Simulation summary

| Formula | Space group | Functional | Remark | Result |
|---|---|---|---|---|
| TaAs2 | C2/m | r²SCAN + spin-orbit coupling | The undoped crystal's own electrons and holes change the coefficient by 10 μV/K or more up to 10²⁰ per cm³ at 300 K, up to 10²⁰ at 600 K and up to 10²¹ at 900 K, and the second set's often at heavier doping and lower temperature too. Those values, of which some even have their sign reversed, hang on the overlap, and on giving electrons and holes the same relaxation time. r2SCAN can close a real gap. HSE06 gives these bands no gap | undoped electrical conductivity over relaxation time at room temperature 20 ×10¹⁸ per Ω m s; undoped electrical conductivity over relaxation time at 600 K 27 ×10¹⁸ per Ω m s; undoped electrical conductivity over relaxation time at 900 K 35 ×10¹⁸ per Ω m s |
| tetragonal cadmium germanium nitride | I-42d, No. 122 | DFT (r2SCAN) | - | largest linear electro-optic coefficient 0.30 pm/V; (n³r)_max 4.73 pm/V; maximum n³r/ε with ε along the applied field 0.42 pm/V |